Relaxed structures from a DFT study of the fcc Cu(111) / 12 B atoms per nm² / fcc Cu(111) junction

They can include metastable forms and reference structures, such as a clean host or a free molecule. Learned potentials proposed many of the starting structures, and made any amorphous part.

The stack (B8Cu128), relaxed in r2SCAN under constraints:
136
Lattice="8.7585 0 0 -4.3793 7.5851 0 0 0 34" pbc="T T F"
Cu 2.92 0 6.5
Cu 7.299 0 6.5
Cu 0.73 1.264 6.5
Cu 5.109 1.264 6.5
Cu -1.46 2.528 6.5
Cu 2.92 2.528 6.5
Cu 0.73 3.793 6.5
Cu 5.109 3.793 6.5
Cu -1.46 5.057 6.5
Cu 2.92 5.057 6.5
Cu -3.649 6.321 6.5
Cu 0.73 6.321 6.5
Cu 1.46 0 8.564
Cu 5.839 0 8.564
Cu -0.73 1.264 8.564
Cu 3.649 1.264 8.564
Cu 1.46 2.528 8.564
Cu 5.839 2.528 8.564
Cu -0.73 3.793 8.564
Cu 3.649 3.793 8.564
Cu -2.92 5.057 8.564
Cu 1.46 5.057 8.564
Cu -0.73 6.321 8.564
Cu 3.649 6.321 8.564
Cu 0.004 0.002 10.617
Cu 2.202 1.262 10.632
Cu 6.57 1.259 10.609
Cu 0.011 2.529 10.613
Cu 4.388 2.526 10.617
Cu -2.188 3.802 10.607
Cu 2.201 3.792 10.626
Cu 0.003 5.057 10.63
Cu 4.378 5.067 10.622
Cu -2.187 6.323 10.63
Cu 2.185 6.317 10.629
Cu 0.001 7.581 10.63
Cu -1.455 2.536 12.63
Cu 0.746 1.266 12.688
Cu 5.121 1.256 12.687
Cu 2.944 2.529 12.692
Cu 0.755 3.785 12.687
Cu 5.108 3.814 12.662
Cu -1.453 5.05 12.702
Cu 2.928 5.062 12.709
Cu -3.645 6.332 12.698
Cu 0.724 6.319 12.716
Cu -1.457 7.574 12.72
Cu 2.923 7.568 12.674
Cu 8.003 1.263 14.653
Cu 5.832 2.593 14.675
Cu -0.683 3.736 14.713
Cu 5.848 0.008 14.781
Cu 3.648 1.267 14.753
Cu 1.495 2.504 14.771
Cu 3.663 3.798 14.773
Cu 1.477 5.037 14.765
Cu -2.898 5.075 14.763
Cu -0.755 6.283 14.824
Cu 3.674 6.329 14.791
Cu -2.948 7.582 14.785
B 6.738 1.772 16.353
B 0.476 6.715 16.455
B 7.633 0.367 16.605
B -2.672 6.323 16.633
Cu -2.075 3.79 16.838
Cu 2.277 0.975 16.895
Cu 0.047 2.224 16.851
Cu 4.657 2.302 16.865
Cu 2.379 3.474 16.869
Cu 0.212 4.692 16.883
Cu 4.516 4.883 16.866
Cu 2.382 5.984 16.88
B 5.91 0.368 17.148
B -4.044 7.266 17.057
B -1.065 6.457 17.16
B 4.219 0.332 17.511
Cu 3.079 7.43 18.85
Cu -1.351 2.442 18.936
Cu -1.3 4.933 18.93
Cu -3.509 6.17 18.893
Cu 0.879 6.153 18.94
Cu 0.843 1.095 18.971
Cu 3.087 2.318 18.954
Cu 0.885 3.576 18.956
Cu 5.24 3.667 18.989
Cu 3.05 4.831 18.973
Cu 5.296 1.129 19.098
Cu -1.334 7.418 19.124
Cu -0.625 1.106 20.991
Cu 1.601 2.352 21.026
Cu -0.586 3.633 21.023
Cu 3.788 3.623 21.04
Cu -2.771 4.924 21.013
Cu 1.596 4.884 21.02
Cu 3.786 6.158 20.988
Cu 1.615 7.403 21.041
Cu 3.789 1.112 21.107
Cu 5.984 2.395 21.063
Cu -0.576 6.148 21.069
Cu -2.811 7.422 21.057
Cu 2.321 1.101 23.119
Cu 6.709 1.103 23.106
Cu 0.136 2.361 23.087
Cu 4.527 2.378 23.124
Cu -2.043 3.645 23.1
Cu 2.331 3.629 23.099
Cu 0.147 4.888 23.107
Cu 4.523 4.902 23.087
Cu -2.047 6.164 23.113
Cu 2.336 6.152 23.096
Cu -4.254 7.427 23.094
Cu 0.15 7.421 23.119
Cu 0.876 1.105 25.162
Cu 5.256 1.105 25.162
Cu -1.313 2.369 25.162
Cu 3.066 2.369 25.162
Cu 0.876 3.633 25.162
Cu 5.256 3.633 25.162
Cu -1.313 4.897 25.162
Cu 3.066 4.897 25.162
Cu -3.503 6.161 25.162
Cu 0.876 6.161 25.162
Cu -1.313 7.426 25.162
Cu 3.066 7.426 25.162
Cu -0.583 1.105 27.226
Cu 3.796 1.105 27.226
Cu 1.606 2.369 27.226
Cu 5.986 2.369 27.226
Cu -0.583 3.633 27.226
Cu 3.796 3.633 27.226
Cu -2.773 4.897 27.226
Cu 1.606 4.897 27.226
Cu -0.583 6.161 27.226
Cu 3.796 6.161 27.226
Cu -2.773 7.426 27.226
Cu 1.606 7.426 27.226

The stack (B8Cu116), relaxed in r2SCAN under constraints:
124
Lattice="8.7585 0 0 -4.3793 7.5851 0 0 0 34" pbc="T T F"
Cu 2.92 0 6.5
Cu 7.299 0 6.5
Cu 0.73 1.264 6.5
Cu 5.109 1.264 6.5
Cu -1.46 2.528 6.5
Cu 2.92 2.528 6.5
Cu 0.73 3.793 6.5
Cu 5.109 3.793 6.5
Cu -1.46 5.057 6.5
Cu 2.92 5.057 6.5
Cu -3.649 6.321 6.5
Cu 0.73 6.321 6.5
Cu 1.46 0 8.564
Cu 5.839 0 8.564
Cu -0.73 1.264 8.564
Cu 3.649 1.264 8.564
Cu 1.46 2.528 8.564
Cu 5.839 2.528 8.564
Cu -0.73 3.793 8.564
Cu 3.649 3.793 8.564
Cu -2.92 5.057 8.564
Cu 1.46 5.057 8.564
Cu -0.73 6.321 8.564
Cu 3.649 6.321 8.564
Cu 0.027 0.001 10.606
Cu 2.203 1.268 10.629
Cu 6.585 1.264 10.576
Cu 0.002 2.526 10.634
Cu 4.381 2.537 10.622
Cu -2.194 3.804 10.622
Cu 2.19 3.785 10.646
Cu 0.013 5.045 10.644
Cu 4.384 5.069 10.622
Cu -2.178 6.325 10.642
Cu 2.193 6.319 10.624
Cu -0.006 7.574 10.611
Cu 7.367 0.02 12.621
Cu 5.134 1.242 12.59
Cu 7.243 2.54 12.648
Cu 2.924 0.025 12.725
Cu 0.74 1.289 12.697
Cu 2.945 2.502 12.716
Cu 5.088 3.804 12.704
Cu -1.466 5.058 12.698
Cu 2.943 5.054 12.682
Cu -3.636 6.329 12.704
Cu 0.746 6.329 12.715
Cu 0.728 3.748 12.754
B 6.187 0.386 14.293
B 0.444 5.025 14.39
B 4.519 0.461 14.526
B 1.695 2.112 14.551
Cu 1.224 0.028 14.8
Cu 7.954 1.359 14.779
Cu 5.536 2.406 14.79
Cu 3.344 3.721 14.832
Cu -1.172 3.788 14.821
Cu 5.452 5.055 14.806
Cu -1.137 6.315 14.816
Cu 3.301 6.439 14.806
B 3.189 1.379 14.965
B 1 3.558 15.094
B 0.989 6.557 15.088
B 1.812 5.075 15.437
Cu 4.153 0.063 16.779
Cu 1.974 1.312 16.819
Cu 8.568 0.048 16.924
Cu 6.425 1.312 16.875
Cu 4.16 2.541 16.911
Cu -0.202 2.603 16.867
Cu 6.288 3.816 16.895
Cu -0.239 5.101 16.877
Cu 4.101 5.094 16.892
Cu -2.467 6.32 16.908
Cu 1.963 6.409 17.03
Cu 1.966 3.819 17.059
Cu 2.691 0.043 18.919
Cu 0.521 1.328 18.946
Cu 4.901 1.281 18.928
Cu 7.092 0.063 18.997
Cu 2.704 2.544 18.993
Cu 7.071 2.579 18.961
Cu 0.483 3.844 19.005
Cu 4.867 3.83 18.965
Cu -1.697 5.093 18.957
Cu 2.7 5.105 19.044
Cu 0.477 6.37 18.974
Cu 4.873 6.358 18.977
Cu 1.241 0.047 21.021
Cu 5.617 0.04 21.042
Cu 3.436 1.295 21.029
Cu 7.815 1.318 21.036
Cu 1.24 2.574 21.048
Cu 5.612 2.563 21.024
Cu -0.962 3.837 21.044
Cu 5.613 5.097 21.037
Cu -0.963 6.365 21.029
Cu 3.43 3.826 21.057
Cu 1.228 5.105 21.054
Cu 3.432 6.375 21.06
Cu 4.161 0.045 23.098
Cu 8.54 0.045 23.098
Cu 1.971 1.309 23.098
Cu 6.35 1.309 23.098
Cu -0.219 2.573 23.098
Cu 4.161 2.573 23.098
Cu 1.971 3.837 23.098
Cu 6.35 3.837 23.098
Cu -0.219 5.102 23.098
Cu 4.161 5.102 23.098
Cu -2.408 6.366 23.098
Cu 1.971 6.366 23.098
Cu 2.701 0.045 25.162
Cu 7.08 0.045 25.162
Cu 0.511 1.309 25.162
Cu 4.891 1.309 25.162
Cu 2.701 2.573 25.162
Cu 7.08 2.573 25.162
Cu 0.511 3.837 25.162
Cu 4.891 3.837 25.162
Cu -1.678 5.102 25.162
Cu 2.701 5.102 25.162
Cu 0.511 6.366 25.162
Cu 4.891 6.366 25.162

The stack (B8Cu128), relaxed in r2SCAN under constraints:
136
Lattice="8.7585 0 0 -4.3793 7.5851 0 0 0 34" pbc="T T F"
Cu 2.92 0 6.5
Cu 7.299 0 6.5
Cu 0.73 1.264 6.5
Cu 5.109 1.264 6.5
Cu -1.46 2.528 6.5
Cu 2.92 2.528 6.5
Cu 0.73 3.793 6.5
Cu 5.109 3.793 6.5
Cu -1.46 5.057 6.5
Cu 2.92 5.057 6.5
Cu -3.649 6.321 6.5
Cu 0.73 6.321 6.5
Cu 1.46 0 8.564
Cu 5.839 0 8.564
Cu -0.73 1.264 8.564
Cu 3.649 1.264 8.564
Cu 1.46 2.528 8.564
Cu 5.839 2.528 8.564
Cu -0.73 3.793 8.564
Cu 3.649 3.793 8.564
Cu -2.92 5.057 8.564
Cu 1.46 5.057 8.564
Cu -0.73 6.321 8.564
Cu 3.649 6.321 8.564
Cu 0.004 0.005 10.616
Cu 2.196 1.258 10.635
Cu 6.571 1.263 10.614
Cu 0.007 2.526 10.625
Cu 4.381 2.525 10.615
Cu -2.181 3.792 10.619
Cu 2.198 3.785 10.619
Cu 0.007 5.053 10.621
Cu 4.383 5.061 10.607
Cu -2.178 6.32 10.619
Cu 2.193 6.323 10.624
Cu 0.002 7.582 10.627
Cu 7.312 0.002 12.689
Cu 0.733 1.264 12.71
Cu 5.114 1.269 12.68
Cu -1.442 2.515 12.679
Cu 2.934 2.516 12.695
Cu 0.753 3.787 12.688
Cu 5.112 3.805 12.653
Cu -1.441 5.049 12.694
Cu 2.928 5.05 12.672
Cu -3.636 6.327 12.653
Cu 0.731 6.312 12.688
Cu -1.452 7.575 12.722
Cu 5.823 0.01 14.705
Cu 5.858 2.59 14.691
Cu -0.683 3.761 14.731
Cu 3.671 3.773 14.746
Cu -2.909 5.082 14.704
Cu 3.664 6.289 14.7
Cu 8.014 1.226 14.82
Cu 3.65 1.261 14.788
Cu 1.491 2.513 14.766
Cu 1.499 5.042 14.756
Cu -0.754 6.292 14.813
Cu -2.963 7.575 14.758
B 0.412 7.004 16.42
B 6.742 2.024 16.471
B -2.744 6.424 16.646
B 4.526 7.254 16.631
Cu 0.012 2.558 16.85
Cu 2.294 3.674 16.833
Cu -2.141 4.065 16.817
Cu 4.399 5.025 16.813
Cu 2.369 6.312 16.829
Cu 2.129 1.12 16.87
Cu 4.601 2.51 16.87
Cu 0.184 4.975 16.863
B 7.674 0.746 17.098
B -1.127 6.666 17.127
B 5.833 0.642 17.159
B 4.11 0.56 17.501
Cu 5.062 6.363 18.828
Cu 0.62 1.28 18.935
Cu 2.892 2.5 18.916
Cu 7.236 2.583 18.86
Cu 0.723 3.785 18.945
Cu 2.88 5.023 18.933
Cu -1.461 5.116 18.924
Cu 0.69 6.346 18.934
Cu 7.214 -0.001 19.015
Cu 5.081 3.861 18.969
Cu 2.854 0.022 19.075
Cu 5.087 1.33 19.128
Cu 1.375 0.02 21.009
Cu 7.954 1.299 21.008
Cu 1.413 2.535 20.999
Cu -0.772 3.816 20.989
Cu 3.607 3.796 21.007
Cu 1.419 5.073 21.001
Cu 5.803 5.113 20.989
Cu 3.609 6.324 20.994
Cu 5.788 0.004 21.077
Cu 3.589 1.294 21.096
Cu 5.811 2.587 21.053
Cu -0.768 6.339 21.052
Cu 4.333 0.019 23.116
Cu 8.702 0.022 23.079
Cu 2.127 1.281 23.098
Cu 6.525 1.289 23.101
Cu -0.047 2.551 23.072
Cu 4.342 2.557 23.106
Cu 2.148 3.808 23.075
Cu 6.535 3.831 23.084
Cu -0.037 5.073 23.085
Cu 4.34 5.074 23.07
Cu -2.238 6.348 23.09
Cu 2.153 6.33 23.092
Cu 2.881 0.02 25.145
Cu 7.26 0.02 25.145
Cu 0.691 1.284 25.145
Cu 5.071 1.284 25.145
Cu 2.881 2.549 25.145
Cu 7.26 2.549 25.145
Cu 0.691 3.813 25.145
Cu 5.071 3.813 25.145
Cu -1.498 5.077 25.145
Cu 2.881 5.077 25.145
Cu 0.691 6.341 25.145
Cu 5.071 6.341 25.145
Cu 1.421 0.02 27.209
Cu 5.8 0.02 27.209
Cu 3.611 1.284 27.209
Cu 7.99 1.284 27.209
Cu 1.421 2.549 27.209
Cu 5.8 2.549 27.209
Cu -0.768 3.813 27.209
Cu 3.611 3.813 27.209
Cu 1.421 5.077 27.209
Cu 5.8 5.077 27.209
Cu -0.768 6.341 27.209
Cu 3.611 6.341 27.209

The stack (B8Cu128), relaxed in r2SCAN under constraints:
136
Lattice="8.7585 0 0 -4.3793 7.5851 0 0 0 34" pbc="T T F"
Cu 2.92 0 6.5
Cu 7.299 0 6.5
Cu 0.73 1.264 6.5
Cu 5.109 1.264 6.5
Cu -1.46 2.528 6.5
Cu 2.92 2.528 6.5
Cu 0.73 3.793 6.5
Cu 5.109 3.793 6.5
Cu -1.46 5.057 6.5
Cu 2.92 5.057 6.5
Cu -3.649 6.321 6.5
Cu 0.73 6.321 6.5
Cu 1.46 0 8.564
Cu 5.839 0 8.564
Cu -0.73 1.264 8.564
Cu 3.649 1.264 8.564
Cu 1.46 2.528 8.564
Cu 5.839 2.528 8.564
Cu -0.73 3.793 8.564
Cu 3.649 3.793 8.564
Cu -2.92 5.057 8.564
Cu 1.46 5.057 8.564
Cu -0.73 6.321 8.564
Cu 3.649 6.321 8.564
Cu 0.005 0.001 10.617
Cu 2.202 1.262 10.631
Cu 6.571 1.258 10.609
Cu 0.012 2.529 10.613
Cu 4.388 2.525 10.617
Cu -2.188 3.802 10.607
Cu 2.202 3.792 10.626
Cu 0.003 5.057 10.63
Cu 4.379 5.067 10.623
Cu -2.187 6.323 10.63
Cu 2.186 6.316 10.629
Cu 0.002 7.581 10.63
Cu -1.455 2.535 12.63
Cu 0.747 1.264 12.687
Cu 5.122 1.255 12.686
Cu 2.945 2.528 12.69
Cu 0.756 3.784 12.687
Cu 5.109 3.812 12.663
Cu -1.453 5.049 12.701
Cu 2.928 5.061 12.71
Cu -3.645 6.33 12.699
Cu 0.724 6.318 12.716
Cu -1.456 7.572 12.719
Cu 2.924 7.566 12.674
Cu 8.004 1.26 14.652
Cu 5.834 2.59 14.676
Cu -0.682 3.734 14.712
Cu 5.848 0.006 14.781
Cu 3.648 1.265 14.75
Cu 1.495 2.502 14.77
Cu 3.664 3.796 14.773
Cu 1.476 5.037 14.767
Cu -2.897 5.072 14.765
Cu -0.756 6.282 14.823
Cu 3.675 6.326 14.793
Cu -2.947 7.579 14.785
B 6.739 1.763 16.353
B 0.481 6.701 16.454
B 7.636 0.359 16.606
B -2.671 6.319 16.639
Cu 0.051 2.215 16.85
Cu -2.074 3.777 16.838
Cu 2.281 0.97 16.892
Cu 4.656 2.294 16.861
Cu 2.38 3.469 16.866
Cu 0.212 4.682 16.882
Cu 4.52 4.875 16.867
Cu 2.388 5.977 16.882
B 5.913 0.357 17.149
B -4.044 7.259 17.072
B -1.064 6.446 17.159
B 4.221 0.323 17.503
Cu -1.337 2.43 18.94
Cu -1.304 4.92 18.928
Cu -3.509 6.158 18.903
Cu 0.877 6.152 18.93
Cu 3.091 7.428 18.852
Cu 0.851 1.094 18.977
Cu 3.087 2.317 18.953
Cu 0.892 3.576 18.958
Cu 5.244 3.653 18.991
Cu 3.055 4.83 18.976
Cu 5.293 1.117 19.091
Cu -1.332 7.41 19.117
Cu 6.752 1.097 21.034
Cu 0.139 2.363 21.038
Cu -2.047 3.628 21.029
Cu 2.336 3.615 21.04
Cu 0.154 4.893 21.02
Cu 4.522 4.901 21.037
Cu 2.339 6.16 20.999
Cu -4.229 7.406 21.004
Cu 2.325 1.105 21.074
Cu 4.524 2.369 21.07
Cu -2.059 6.133 21.059
Cu 0.156 7.407 21.099
Cu 0.874 1.093 23.11
Cu 5.274 1.1 23.12
Cu -1.307 2.365 23.114
Cu 3.072 2.365 23.127
Cu 0.883 3.623 23.103
Cu 5.266 3.634 23.116
Cu -1.301 4.886 23.107
Cu 3.073 4.89 23.098
Cu 0.893 6.146 23.114
Cu -3.5 6.158 23.117
Cu -1.308 7.414 23.126
Cu 3.076 7.414 23.097
Cu -0.568 1.096 25.168
Cu 3.811 1.096 25.168
Cu 1.622 2.36 25.168
Cu 6.001 2.36 25.168
Cu -0.568 3.625 25.168
Cu 3.811 3.625 25.168
Cu -2.758 4.889 25.168
Cu 1.622 4.889 25.168
Cu -0.568 6.153 25.168
Cu 3.811 6.153 25.168
Cu -2.758 7.417 25.168
Cu 1.622 7.417 25.168
Cu 2.352 1.096 27.233
Cu 6.731 1.096 27.233
Cu 0.162 2.36 27.233
Cu 4.541 2.36 27.233
Cu -2.028 3.625 27.233
Cu 2.352 3.625 27.233
Cu 0.162 4.889 27.233
Cu 4.541 4.889 27.233
Cu -2.028 6.153 27.233
Cu 2.352 6.153 27.233
Cu -4.217 7.417 27.233
Cu 0.162 7.417 27.233

The stack (B8Cu116), relaxed in r2SCAN under constraints:
124
Lattice="8.7585 0 0 -4.3793 7.5851 0 0 0 34" pbc="T T F"
Cu 2.92 0 6.5
Cu 7.299 0 6.5
Cu 0.73 1.264 6.5
Cu 5.109 1.264 6.5
Cu -1.46 2.528 6.5
Cu 2.92 2.528 6.5
Cu 0.73 3.793 6.5
Cu 5.109 3.793 6.5
Cu -1.46 5.057 6.5
Cu 2.92 5.057 6.5
Cu -3.649 6.321 6.5
Cu 0.73 6.321 6.5
Cu 1.46 0 8.564
Cu 5.839 0 8.564
Cu -0.73 1.264 8.564
Cu 3.649 1.264 8.564
Cu 1.46 2.528 8.564
Cu 5.839 2.528 8.564
Cu -0.73 3.793 8.564
Cu 3.649 3.793 8.564
Cu -2.92 5.057 8.564
Cu 1.46 5.057 8.564
Cu -0.73 6.321 8.564
Cu 3.649 6.321 8.564
Cu 4.381 0.009 10.621
Cu 2.189 1.255 10.644
Cu 6.564 1.276 10.62
Cu 0.013 2.517 10.642
Cu 4.383 2.541 10.619
Cu -2.178 3.796 10.641
Cu 2.192 3.791 10.622
Cu -0.007 5.046 10.61
Cu 4.405 5.058 10.604
Cu -2.177 6.324 10.629
Cu 2.205 6.321 10.575
Cu 4.38 7.581 10.633
Cu 7.241 0.011 12.645
Cu 2.985 5.077 12.618
Cu 0.753 6.299 12.587
Cu 0.727 1.219 12.75
Cu 5.086 1.277 12.699
Cu 2.941 2.525 12.676
Cu 7.292 2.53 12.696
Cu 0.744 3.802 12.712
Cu 5.121 3.802 12.701
Cu -1.456 5.082 12.723
Cu -3.64 6.346 12.697
Cu -1.436 7.557 12.715
B 1.805 5.442 14.292
B 0.439 2.495 14.383
B 0.136 5.518 14.521
B -2.682 7.166 14.558
Cu 3.345 1.196 14.823
Cu 7.587 1.255 14.814
Cu 5.455 2.527 14.798
Cu -1.139 3.788 14.812
Cu 3.302 3.907 14.796
Cu 5.602 5.084 14.797
Cu 3.57 6.411 14.772
Cu 1.153 7.464 14.783
B -1.188 6.437 14.981
B 0.997 1.029 15.088
B 0.984 4.028 15.085
B 1.812 2.546 15.423
Cu -0.23 5.131 16.774
Cu -2.41 6.363 16.823
Cu 4.162 0.022 16.908
Cu 8.554 0.068 16.857
Cu 6.29 1.296 16.888
Cu -0.232 2.572 16.859
Cu 4.106 2.568 16.882
Cu 6.295 3.797 16.905
Cu 4.18 5.104 16.919
Cu 2.035 6.377 16.869
Cu 1.966 1.291 17.045
Cu 1.958 3.876 17.016
Cu 7.801 1.314 18.948
Cu -0.95 3.841 18.925
Cu -0.968 6.36 18.929
Cu 1.224 0.016 18.984
Cu 5.619 0.037 18.966
Cu 3.436 1.301 19.001
Cu 1.219 2.574 19.026
Cu 5.605 2.565 18.968
Cu 3.433 3.834 18.995
Cu 1.217 5.132 18.958
Cu 5.625 5.101 18.964
Cu 3.428 6.36 18.957
Cu 4.159 0.032 21.036
Cu 8.532 0.044 21.032
Cu 6.347 1.304 21.03
Cu -0.233 2.574 21.038
Cu 1.966 3.845 21.043
Cu 6.349 3.835 21.023
Cu -0.226 5.099 21.022
Cu 4.164 5.104 21.041
Cu -2.404 6.362 21.041
Cu 1.973 6.363 21.039
Cu 1.966 1.304 21.051
Cu 4.162 2.571 21.054
Cu 2.704 0.043 23.092
Cu 7.083 0.043 23.092
Cu 0.514 1.308 23.092
Cu 4.894 1.308 23.092
Cu 2.704 2.572 23.092
Cu 7.083 2.572 23.092
Cu 0.514 3.836 23.092
Cu 4.894 3.836 23.092
Cu -1.675 5.1 23.092
Cu 2.704 5.1 23.092
Cu 0.514 6.364 23.092
Cu 4.894 6.364 23.092
Cu 1.244 0.043 25.157
Cu 5.624 0.043 25.157
Cu 3.434 1.308 25.157
Cu 7.813 1.308 25.157
Cu 1.244 2.572 25.157
Cu 5.624 2.572 25.157
Cu -0.945 3.836 25.157
Cu 3.434 3.836 25.157
Cu 1.244 5.1 25.157
Cu 5.624 5.1 25.157
Cu -0.945 6.364 25.157
Cu 3.434 6.364 25.157

The stack (B8Cu117), relaxed in r2SCAN under constraints:
125
Lattice="8.7585 0 0 -4.3793 7.5851 0 0 0 34" pbc="T T F"
Cu 2.92 0 6.5
Cu 7.299 0 6.5
Cu 0.73 1.264 6.5
Cu 5.109 1.264 6.5
Cu -1.46 2.528 6.5
Cu 2.92 2.528 6.5
Cu 0.73 3.793 6.5
Cu 5.109 3.793 6.5
Cu -1.46 5.057 6.5
Cu 2.92 5.057 6.5
Cu -3.649 6.321 6.5
Cu 0.73 6.321 6.5
Cu 1.46 0 8.564
Cu 5.839 0 8.564
Cu -0.73 1.264 8.564
Cu 3.649 1.264 8.564
Cu 1.46 2.528 8.564
Cu 5.839 2.528 8.564
Cu -0.73 3.793 8.564
Cu 3.649 3.793 8.564
Cu -2.92 5.057 8.564
Cu 1.46 5.057 8.564
Cu -0.73 6.321 8.564
Cu 3.649 6.321 8.564
Cu 4.408 0.018 10.57
Cu 2.205 1.283 10.594
Cu 6.585 1.264 10.639
Cu -0.013 2.535 10.586
Cu 4.397 2.537 10.647
Cu 2.198 3.808 10.615
Cu -0.007 5.056 10.619
Cu -2.201 6.317 10.635
Cu 2.224 6.307 10.602
Cu -4.365 7.56 10.622
Cu -2.178 3.803 10.667
Cu 4.39 5.058 10.692
Cu 2.967 0.037 12.571
Cu 0.737 1.248 12.579
Cu 0.794 6.348 12.568
Cu 5.136 1.291 12.715
Cu -1.448 2.524 12.726
Cu 2.945 2.548 12.701
Cu 0.704 3.782 12.65
Cu 2.94 7.563 12.676
Cu 5.158 3.804 12.755
Cu 2.908 5.021 12.778
Cu -1.426 5.1 12.766
Cu -3.64 6.345 12.837
B -0.312 6.912 14.216
B 0.914 2.425 14.292
B 1.969 3.754 14.295
B -1.979 6.969 14.5
Cu 5.92 0.177 14.815
Cu -0.637 1.146 14.778
Cu 3.737 1.262 14.862
Cu 5.965 2.562 14.864
Cu -0.699 3.739 14.868
Cu 3.866 3.738 14.919
Cu -2.89 5.076 14.925
Cu 1.068 5.444 14.861
Cu 3.44 6.157 14.885
B -3.568 7.062 15.056
B 1.463 0.999 15.223
B 2.192 2.507 15.435
B -0.929 5.815 15.391
Cu 6.677 1.312 16.95
Cu 0.1 0.036 16.977
Cu 4.488 0.001 16.961
Cu 0.122 2.56 16.963
Cu 4.497 2.555 17.004
Cu -2.103 3.815 16.989
Cu 2.266 3.936 16.963
Cu 4.471 5.104 17.029
Cu 2.264 6.399 17.045
Cu 2.324 1.351 17.145
Cu 0.037 5.083 17.087
Cu -2.112 6.372 17.063
Cu 5.214 1.302 19.043
Cu -1.347 2.575 19.039
Cu 3.039 0.041 19.093
Cu 7.401 0.065 19.064
Cu 0.826 1.303 19.097
Cu 3.041 2.606 19.11
Cu 0.841 3.826 19.071
Cu 5.215 3.842 19.068
Cu -1.377 5.092 19.121
Cu 3.02 5.115 19.08
Cu -3.559 6.379 19.092
Cu 0.828 6.359 19.099
Cu 5.95 0.055 21.136
Cu -0.622 1.32 21.143
Cu 3.77 1.317 21.146
Cu 5.955 2.578 21.127
Cu -0.613 3.835 21.143
Cu 1.573 5.103 21.149
Cu 3.753 6.38 21.148
Cu 1.576 0.052 21.155
Cu 1.574 2.578 21.151
Cu 3.766 3.853 21.152
Cu -2.816 5.112 21.155
Cu -0.618 6.37 21.158
Cu 0.119 0.054 23.203
Cu 4.499 0.054 23.203
Cu 2.309 1.318 23.203
Cu 6.688 1.318 23.203
Cu 0.119 2.583 23.203
Cu 4.499 2.583 23.203
Cu -2.07 3.847 23.203
Cu 2.309 3.847 23.203
Cu 0.119 5.111 23.203
Cu 4.499 5.111 23.203
Cu -2.07 6.375 23.203
Cu 2.309 6.375 23.203
Cu 3.039 0.054 25.268
Cu 7.418 0.054 25.268
Cu 0.849 1.318 25.268
Cu 5.229 1.318 25.268
Cu -1.34 2.583 25.268
Cu 3.039 2.583 25.268
Cu 0.849 3.847 25.268
Cu 5.229 3.847 25.268
Cu -1.34 5.111 25.268
Cu 3.039 5.111 25.268
Cu -3.53 6.375 25.268
Cu 0.849 6.375 25.268
